Calculations on the etch step NF3(g) → F (on 1 W) + NF2 (on 1 W) (NF3 breaking its N-F bond) on bare tungsten (110) facet (1.13 nm² cell) with RPBE//r2SCAN+rVV10 (remark: not checked against measurements) yield an activation barrier (from the adsorbed state) of 0.02 eV, a transition-state energy (relative to the separated reactants) of 0.25 eV, a reverse barrier of 3.49 eV and an overall barrier (largest rise from any state to a later one) of 0.25 eV.
With rev-vdW-DF2//r2SCAN+rVV10, we obtain for the reaction H* + H* → H2(g) (recombinative desorption; both atoms leave one Si atom) with both atoms from the first of two neighbouring top atoms that aren't dimerised (SiH-H and SiH-H) on H-terminated Si(001)-(2×1) (2.36 nm² cell) (remark: r2SCAN+rVV10 missed its lab check on barriers) an activation barrier of 1.85 eV and a reverse barrier (from the adsorbed products) of 0.13 eV.